Calculated properties

Q: What does r²SCAN give for Ru substituting for Ti in amorphous Ru50Ti50 (arithmetic mean over sites) (remark: not checked against measurements; a learned potential made the glass; only 1 site gave a value; sites were chosen for an easy hop of the host's atom)?
A: The defect-pair binding energy with a neighbouring V_Ti (positive: attractive, negative: repulsive) is 0.10 eV and the migration barrier into a neighboring Ti vacancy is 1.40 eV.

Task: estimate the PBEsol on r2SCAN geometries result for Sn substituting for Ti in amorphous Ti42C17N41 (arithmetic mean over sites) (remark: not checked against measurements; a learned potential made the glass; some hops differ from the host atom's; sites were chosen for an easy hop of the host's atom).
Answer: defect-pair binding energy with a neighbouring V_Ti (positive: attractive, negative: repulsive) 0.71 eV

Task: estimate the PBEsol on r2SCAN geometries result for Al substituting for Ti in amorphous Ti38B25N37 (arithmetic mean over sites) (remark: not checked against measurements; a learned potential made the glass; sites were chosen for an easy hop of the host's atom).
Answer: defect-pair binding energy with a neighbouring V_Ti (positive: attractive, negative: repulsive) 0.17 eV, migration barrier into a neighboring Ti vacancy 0.83 eV and vacancy-mechanism activation energy referenced to Ti self-diffusion, ΔEm − Eb with Eb positive for attraction -0.82 eV

Task: estimate the r²SCAN result for Rh substituting for Ti in amorphous Ti38B25N37 (arithmetic mean over sites) (remark: not checked against measurements; a learned potential made the glass; some hops differ from the host atom's; sites were chosen for an easy hop of the host's atom).
Answer: defect-pair binding energy with a neighbouring V_Ti (positive: attractive, negative: repulsive) -0.39 eV and vacancy-mechanism activation energy referenced to Ti self-diffusion, ΔEm − Eb with Eb positive for attraction 0.61 eV

Task: estimate the RPBE on r2SCAN geometries result for Nb substituting for Ti in amorphous TiN (arithmetic mean over sites) (remark: not checked against measurements; a learned potential made the glass; only 2 sites gave a value; sites were chosen for an easy hop of the host's atom).
Answer: defect-pair binding energy with a neighbouring V_Ti (positive: attractive, negative: repulsive) 0.03 eV and vacancy-mechanism activation energy referenced to Ti self-diffusion, ΔEm − Eb with Eb positive for attraction 0.50 eV

Q: What does r²SCAN give for Rh substituting for Ti in amorphous Ti42C17N41 (arithmetic mean over sites) (remark: not checked against measurements; a learned potential made the glass; sites were chosen for an easy hop of the host's atom)?
A: The defect-pair binding energy with a neighbouring V_Ti (positive: attractive, negative: repulsive) is -0.08 eV, the migration barrier into a neighboring Ti vacancy is 1.12 eV and the vacancy-mechanism activation energy referenced to Ti self-diffusion, ΔEm − Eb with Eb positive for attraction is -0.09 eV.

Q: What does r²SCAN give for Al substituting for Ti in amorphous Ru50Ti50 (arithmetic mean over sites) (remark: not checked against measurements; a learned potential made the glass; only 1 site gave a value; sites were chosen for an easy hop of the host's atom)?
A: The defect-pair binding energy with a neighbouring V_Ti (positive: attractive, negative: repulsive) is 0.07 eV and the migration barrier into a neighboring Ti vacancy is 1.23 eV.

Task: estimate the PBEsol on r2SCAN geometries result for Rh substituting for Ti in amorphous Ti35Al15N50 (arithmetic mean over sites) (remark: not checked against measurements; a learned potential made the glass; only 1 site gave a value; sites were chosen for an easy hop of the host's atom).
Answer: defect-pair binding energy with a neighbouring V_Ti (positive: attractive, negative: repulsive) -0.64 eV and vacancy-mechanism activation energy referenced to Ti self-diffusion, ΔEm − Eb with Eb positive for attraction 0.78 eV

Q: What does RPBE on r2SCAN geometries give for Rh substituting for Ti in amorphous TiN (arithmetic mean over sites) (remark: not checked against measurements; a learned potential made the glass; sites were chosen for an easy hop of the host's atom)?
A: The defect-pair binding energy with a neighbouring V_Ti (positive: attractive, negative: repulsive) is -0.26 eV, the migration barrier into a neighboring Ti vacancy is 0.51 eV and the vacancy-mechanism activation energy referenced to Ti self-diffusion, ΔEm − Eb with Eb positive for attraction is -0.48 eV.

Q: What does PBEsol on r2SCAN geometries give for Al substituting for Ti in amorphous TiB2 (arithmetic mean over sites) (remark: not checked against measurements; a learned potential made the glass; sites were chosen for an easy hop of the host's atom)?
A: The defect-pair binding energy with a neighbouring V_Ti (positive: attractive, negative: repulsive) is 0.14 eV.

Q: What does PBEsol on r2SCAN geometries give for V at an Ti site in a-TiN (arithmetic mean over sites) (remark: not checked against measurements; a learned potential made the glass; sites were chosen for an easy hop of the host's atom)?
A: The defect-pair binding energy with a neighbouring V_Ti (positive: attractive, negative: repulsive) is 0.01 eV, the migration barrier into a neighboring Ti vacancy is 1.52 eV and the vacancy-mechanism activation energy referenced to Ti self-diffusion, ΔEm − Eb with Eb positive for attraction is 0.09 eV.

Task: estimate the PBEsol on r2SCAN geometries result for Al on Ti's site in amorphous Ti47N33O20 (mean over sites) (remark: not checked against measurements; a learned potential made the glass; some hops differ from the host atom's; sites were chosen for an easy hop of the host's atom).
Answer: defect-pair binding energy with a neighbouring V_Ti (positive: attractive, negative: repulsive) 0.25 eV and vacancy-mechanism activation energy referenced to Ti self-diffusion, ΔEm − Eb with Eb positive for attraction -0.90 eV

Q: What does PBEsol on r2SCAN geometries give for Ag substituting for Ti in amorphous TiSi (arithmetic mean over sites) (remark: not checked against measurements; a learned potential made the glass; some hops differ from the host atom's; sites were chosen for an easy hop of the host's atom)?
A: The defect-pair binding energy with a neighbouring V_Ti (positive: attractive, negative: repulsive) is 0.09 eV.

Q: What does r²SCAN give for K on Ti's site in amorphous Ti42C17N41 (mean over sites) (remark: not checked against measurements; a learned potential made the glass; some hops differ from the host atom's; only 2 sites gave a value; sites were chosen for an easy hop of the host's atom)?
A: The defect-pair binding energy with a neighbouring V_Ti (positive: attractive, negative: repulsive) is 1.46 eV.

Task: estimate the r²SCAN result for Na substituting for Ti in amorphous TiN (arithmetic mean over sites) (remark: not checked against measurements; a learned potential made the glass; some hops differ from the host atom's; sites were chosen for an easy hop of the host's atom).
Answer: defect-pair binding energy with a neighbouring V_Ti (positive: attractive, negative: repulsive) 0.03 eV and vacancy-mechanism activation energy referenced to Ti self-diffusion, ΔEm − Eb with Eb positive for attraction -0.93 eV

Task: estimate the RPBE on r2SCAN geometries result for Ir substituting for Ti in amorphous TiN (arithmetic mean over sites) (remark: not checked against measurements; a learned potential made the glass; some hops don't start from their lowest state; some hops differ from the host atom's; sites were chosen for an easy hop of the host's atom).
Answer: defect-pair binding energy with a neighbouring V_Ti (positive: attractive, negative: repulsive) -0.38 eV and vacancy-mechanism activation energy referenced to Ti self-diffusion, ΔEm − Eb with Eb positive for attraction -0.30 eV

Q: What does RPBE on r2SCAN geometries give for Re substituting for Ti in amorphous Ti42C17N41 (arithmetic mean over sites) (remark: not checked against measurements; a learned potential made the glass; sites were chosen for an easy hop of the host's atom)?
A: The defect-pair binding energy with a neighbouring V_Ti (positive: attractive, negative: repulsive) is 0.15 eV, the migration barrier into a neighboring Ti vacancy is 1.97 eV and the vacancy-mechanism activation energy referenced to Ti self-diffusion, ΔEm − Eb with Eb positive for attraction is 0.48 eV.